DFT results

formula & symmetry & case & method & remark & result & lab value \\
\hline
intermetallic IrPt$_{8}$ & I4/mmm & (100) face, 8.3 Å thick film & optB88-vdW & - & work function 5.6 eV & - \\
ZnMoN$_{2}$ (zinc molybdenum nitride) & P6$_{3}$mc & (11$\bar{2}$0) face, 4.3 Å thick film & r2SCAN+SOC & - & electron affinity 4.6 eV & - \\
Ge$_{2}$Mn$_{6}$P & P$\bar{6}$2m & (10$\bar{1}$0) face, 5.5 Å thick film & DFT-HSE06 & - & work function 4.2 eV & - \\
IrPd3As8 & R-3 & (0001) surface, 10.4 Å film & DFT-PBEsol & - & density of states within about 0.2 eV of the Fermi level 0.514 states/eV per atom & - \\
cubic H6IrK2Rb & Fm-3m, cubic & neutral V_H, 30-atom supercell, elemental reference states & DFT-PBEsol & - & defect formation energy 1.6 eV & - \\
Tl3TaS3Se & R3m & neutral S vacancy, 32-atom cell & DFT-r2SCAN & - & mean outward shift of the defect site's first shell of neighbours 0.307 Å; largest shift of a host atom 0.748 Å & - \\
Br$_{2}$Cl$_{2}$MgRb$_{2}$ & I4/mmm & (100) face, 12.5 Å thick film & DFT-HSE06 & - & ionization energy 6.5 eV & - \\
Co$_{4}$CuFePd$_{3}$Pt$_{3}$ & Pm & - & HISS & doubtful: the cell isn't fully relaxed & volume 14 Å³/atom & - \\
Ni$_{3}$Si$_{4}$ (nickel silicide) & C2/m & (010) face, 9.0 Å thick film & DFT-r2SCAN & - & density of states within about 0.2 eV of the Fermi level 0.409 states/eV per atom & - \\
BeCdSn2As4 & I-4 & (100) surface, 8.7 Å film & DFT-HSE06 & - & ionization energy 5.0 eV & - \\
C$_{4}$CuK$_{3}$N$_{4}$ & R3c & neutral K interstitial, 48-atom supercell, referenced to the pure elements & DFT-HSE06 & doubtful: it includes the strain energy of another functional's geometry & defect formation energy 2.2 eV & - \\
As$_{3}$B$_{5}$InP$_{3}$ & Cm & neutral vacant As site (next to 4 B), simulation box of 36 atoms & DFT-PBEsol & - & density of states within about 0.4 eV of the Fermi level 0.180 states/eV per atom & - \\
FeSi$_{2}$ (iron silicide) & Cmce & Cl substituting for Si (site 1 of 2), 1 in every 16 substituted & BEEF-vdW & - & net spin moment of the cell 1 μB; largest spin moment on one atom 0.438 μB & - \\
CsNaTe (cesium sodium telluride) & P4/nmm & (100) face, 7.9 Å thick film & PET-OMat-S (machine-learned potential) & - & surface energy 0.2 J/m2 & - \\
HfRu$_{3}$C (hafnium ruthenium carbide) & Pm$\bar{3}$m & neutral vacant C site, 40-atom supercell, referenced to the pure elements & DFT-HSE06 & doubtful: it includes the strain energy of another functional's geometry & defect formation energy 0.9 eV & - \\
chalcopyrite CuInS$_{2}$ & - & - & r2SCANh & - & theoretical widest gap near the Fermi level 1.095 eV; theoretical gap between filled and empty levels 1.095 eV & band gap 1.5 eV (tetragonal, direct) \\
Ni$_{2}$AgSi (nickel silver silicide) & P4/mmm & (110) face, 7.7 Å thick film & DFT-HSE06 & doubtful: it includes the strain energy of another functional's geometry & surface energy 1.3 J/m2 & - \\
GeO$_{2}$ & Pnma & (100) face, 9.7 Å thick film & optB86b-vdW & - & ionization energy 7.1 eV & - \\
ScInTe$_{2}$ (scandium indium telluride) & - & thin film exposing the (10$\bar{1}$0) face, ≈11-Å-thick layer with the outermost In substituted by Au, indices in the ordered crystal's lattice basis & DFT-r2SCAN & doubtful: the cells may differ in a second way, such as a distortion that only some of them made, so their differences needn't come from the stated change & work function 4.8 eV & - \\
Hg3ZrSe2Br6 & P21/c & (001) surface, 6.8 Å film & DFT-PBEsol & - & surface energy 0.2 J/m2 & - \\
Ni$_{4}$Si (nickel silicide) & I4/m & (110) face, 11.5 Å thick film & HSEsol & - & density of states within about 0.2 eV of the Fermi level 0.553 states/eV per atom & - \\
Cr$_{2}$Pt$_{6}$B (chromium platinum boride) & Fm$\bar{3}$m & (111) face, 4.6 Å thick film & optB86b-vdW+SOC & doubtful & density of states within about 0.2 eV of the Fermi level 1.101 states/eV per atom & - \\
Fe$_{6}$Ga$_{2}$B (iron gallium boride) & P$\bar{6}$2m & - & MS-B86bl & - & net moment 1.5 μB/atom & - \\
Ge$_{4}$N$_{3}$Sc$_{10}$ & I4/mmm & F substituting for N (site 1 of 2), 1 in every 6 substituted & DFT-r2SCAN & - & lattice constant a 4.317 Å; lattice constant c 31.57 Å; mean distance from the doped site to its 6 nearest neighbours 2.238 Å; change in volume per atom 0.512 % & - \\
Co$_{3}$Ni$_{2}$ZnSi$_{9}$ (cobalt nickel zinc silicide) & C2 & pair in the middle configuration & DFT-HSE06 & doubtful: it includes the strain energy of another functional's geometry & interaction energy of the pair (negative for attraction) 0.140 eV & - \\
BaInTaO5 & C2/c & - & DFT-PBEsol & - & volume 16 Å³/atom & - \\
LaGa$_{2}$Si$_{2}$ (lanthanum gallium silicide) & P$\bar{3}$m1 & - & r2SCAN+SOC & - & density of states within about 0.4 eV of the Fermi level 0.365 states/eV per atom & - \\
intermetallic RuCo$_{4}$Ni & Amm2 & (110) face, 6.4 Å thick film & DFT-HSE06 & - & work function 4.4 eV & - \\
MgGaAs (magnesium gallium arsenide) & C2 & - & DFT-r2SCAN & - & energy of formation -0.4 eV/atom & - \\
intermetallic Hf$_{3}$ZrIn$_{3}$ & P6$_{3}$/m & (0001) face, 5.0 Å thick film & HISS & - & theoretical band gap 0.0 eV & - \\
intermetallic Zn$_{4}$Al & - & thin film exposing the (10$\bar{1}$1) face, around 10 Å thick, {733} surface in the parent cubic setting, substitutional Ag on the outermost Zn sites & DFT-PBEsol & doubtful & density of states within about 0.2 eV of the Fermi level 0.351 states/eV per atom & - \\
LaZrAs (lanthanum zirconium arsenide) & P4/nmm & (001) face, 8.2 Å thick film & LDA (VWN) & doubtful: it includes the strain energy of another functional's geometry & surface energy 0.8 J/m2 & - \\